TASK predicts that chalcopyrite ZnSiAs2 (I-42d) has a theoretical band gap of 1.96 eV. In the lab, ZnSiAs2 (I-42d) shows a band gap of 1.74 eV.
PBEsol gives LiAlO2 (P41212) a theoretical band gap of 4.63 eV.
HSE06 gives Pb4MgS5 (R-3m) (at 1 GPa) a theoretical band gap of 0.70 eV.
AM05 gives BHfPt₃ (Pm-3m) (on the lattice of HfRh3B) a theoretical band gap of 0.00 eV.